Computed values

Within r2SCAN meta-GGA, a Si vacancy near the SiO2/Si0.75Ge0.25(001) interface (Si0.75Ge0.25 strained to Si) (2.2 Å into the Si0.75Ge0.25 from interface 1, at a site bonded to 1 Ge + 3 Si) (remark: one site in one model; shallow levels aren't counted; includes a wider rearrangement of the stack; the carrier is trapped on other atoms nearby; its rebonding leaves an atom further out short of a bond) is found to have a stable charge with the Fermi level at the VBM of Si0.75Ge0.25 of 0.00 e and a stable charge with the Fermi level at the CBM of Si0.75Ge0.25 of -1 e.